orthorhombic Y3GaO6 [Cmc2_1], neutral O monovacancy, site 4a at 0 0.46 0.72, O-rich / r2SCAN meta-GGA / E_f (unrelaxed) 5.73 eV / Δμ_tot 0.0 μ_B
orthorhombic Mg2CrN3 [Cmc2_1], neutral N monovacancy, site 4a at 0 0.37 0.11, N-rich / r2SCAN meta-GGA / E_f (unrelaxed) 2.71 eV / Δμ_tot 1 μ_B
tetragonal BiCuOSe [P4/nmm], neutral O monovacancy, O-rich / r2SCAN meta-GGA / E_f (unrelaxed) 3.68 eV / Δμ_tot 0.0 μ_B
cubic Au2TiAl [Fm-3m], neutral Au monovacancy, Au-rich / r2SCAN meta-GGA / E_f (unrelaxed) 1.09 eV / Δμ_tot 0.0 μ_B